| compound | space group | case | lab value | theory | remark | result |
|---|---|---|---|---|---|---|
| C2GeSi7 | Imm2 | - | - | DFT-r2SCAN | - | near-Fermi-level density of states (DOS, window half-width ≈ 0.2 eV) 0.045 states/eV per atom; shear modulus (VRH average) 85.46 GPa; aggregate Young's modulus Y (VRH) 207.1 GPa; Poisson's ratio (Hill) 0.212; theoretical Vickers hardness (H_v, empirical model) 12.90 GPa; polycrystalline longitudinal elastic wave velocity v_l 8.787 km s⁻¹ |
| Ge2 In2 O7 | #227 | - | - | DFT-r2SCAN | - | total (electronic + ionic) dielectric constant 20 |
| Rb2ThBr2I4 | C2/m | - | - | DFT-r2SCAN | doubtful | orientationally averaged effective hole mass (harmonic average) 1.329 m₀ |
| AlGa3P3Sb | P3m1 | - | - | HISS | - | calculated electronic band gap 0.7 eV |
| Sr2CAs2ClBr | Cm | - | - | DFT-PBEsol | - | lowest optical-branch frequency at the BZ center (negative for an imaginary mode) 32.59 cm^-1 |
| Ba1 O6 Sr1 Te1 Zn1 | #8 | - | - | BLYP | - | ΔH_f -2.0 eV atom⁻¹ |
| rhombohedral Al4C3 | - | +2% axial strain in the [11-20] direction | unstrained Al4C3 (R-3m): band gap = 2.0 eV (approximate value) | TASK | - | calculated electronic band gap 1.8 eV |
| LiPtH | P4/mmm | - | - | r²SCAN+SOC | - | calculated electronic band gap 0.0 eV |
| B4 P3 Sb1 | #156 | - | - | DFT (LDA) | - | ΔH_f -0.1 eV atom⁻¹ |
| Ba1 In3 Li1 | #119 | - | - | DFT (LDA) | - | near-Fermi-level density of states (DOS, window half-width ≈ 0.2 eV) 0.426 states/eV per atom |
| ordered Hf0.5Zr1.5Cu | #99 | - | - | DFT-PBEsol | - | average volume per atom 19 A^3/atom |
| Be1 O6 Zn5 | #157 | - | - | DFT-PBEsol | - | average volume per atom 11 A^3/atom |
| V2S3 | R-3c | - | - | DFT-HSE06 | - | average volume per atom 15 A^3/atom |
| CdHgZn2S4 | P3m1 | - | - | Stillinger-Weber (force field) | - | lowest optical-branch frequency at the BZ center (negative for an imaginary mode) 52.92 cm^-1 |
| Ir1 Rh1 W2 | #123 | - | - | DFT-r2SCAN | - | intrinsic resistivity at 300 K 8 μΩ·cm |
| CaAgZnAl2 | Imm2 | - | - | AM05 | - | average volume per atom 19 A^3/atom |